DFT results

Compound & Symmetry & System & Theory & Calculated band gap [eV] \\
\hline
tetragonal NbPt$_{4}$ & I4/m, No. 87 & - & HSEsol & 0.00 \\
monoclinic Be$_{2}$PbSeSnTe$_{3}$ & Pm, No. 6 & - & BEEF-vdW & 0.22 \\
cubic Be$_{4}$OSe$_{3}$ & P-43m, No. 215 & uniaxial strain ∥ [110]: +2% & PBEsol & 1.33 \\
monoclinic LiSe$_{3}$V & Cm, No. 8 & - & M11 & 5.99 \\
Zn4S2SeTe & P4mm & - & AM05 & 0.00 \\
MgIn2ZrN4 & I-42m & - & PBE0 & 3.14 \\
tetragonal MoRhTa$_{2}$ & P4/mmm, No. 123 & - & HSE06 & 0.00 \\
monoclinic ordered Cd$_{0.25}$Hg$_{0.25}$Zn$_{0.5}$S & Cm, No. 8 & uniaxial strain ∥ [010]: +1.5% & GW (G₀W₀@HSE06) & 2.38 \\